Simulation summary

Within GW (G0W0 from PBE), Ca3AsSb in Pm-3m (+1.2% uniaxial strain along [110]) is found to have a theoretical minimum direct band gap of 0.915 eV.

thallium bismuth ditelluride in R-3m, No. 166 was studied in PBEsol, where its theoretical minimum direct band gap equals 0.372 eV.

hafnium zirconate in P2_1/c, No. 14 (+3% biaxial strain in the (001) plane, other dimensions held) was studied in PBE, where its theoretical minimum direct band gap equals 3.537 eV.

Within rev-vdW-DF2, SSe3SiSn in P3m1, No. 156 is found to have a theoretical minimum direct band gap of 0.965 eV.